Calculations on ordered In$_{0.5}$Ga$_{0.5}$P$_{0.5}$As$_{0.5}$ (P-4m2, No. 115) (+1.5% biaxial strain in the (001) plane, other dimensions held) with PET-MAD-S 1.6 (machine-learned potential) yield a lowest optical phonon frequency at Γ (imaginary shown as negative) of 54.44 1/cm.